Calculations on a-TaLaHfOx (Ta:La:Hf = 40:36:24) with r2SCAN (remark: a learned potential made the glass) yield a static dielectric constant of 23.126.
Calculations on amorphous tin aluminum oxide (Al/(Sn+Al) = 0.22) with r2SCAN (remark: a learned potential made the glass) yield a static dielectric constant of 14.875.
Calculations on a-As–Se–S (8 at.% As, 9 at.% Se and 83 at.% S) with r2SCAN (remark: a learned potential made the glass) yield a static dielectric constant of 5.305.
With r2SCAN, we obtain for a-SnInSiOx (Sn:In:Si = 74:19:7) (remark: a learned potential made the glass) a static dielectric constant of 14.033.
Calculations on amorphous silicon magnesium oxide (Mg/(Si+Mg) = 0.22) with r2SCAN (remark: a learned potential made the glass) yield a static dielectric constant of 4.682.
With r2SCAN, we obtain for a-ZrTiYOx (Zr:Ti:Y = 62:27:11) (remark: a learned potential made the glass) a static dielectric constant of 23.780.
Calculations on a-In–Ge–As–Se (18 at.% In, 10 at.% Ge, 27 at.% As and 45 at.% Se) with r2SCAN (remark: a learned potential made the glass) yield a static dielectric constant of 16.936.
With r2SCAN, we obtain for a-GeS (atomic ratio Ge:S = 50:50) (remark: a learned potential made the glass) a static dielectric constant of 19.711.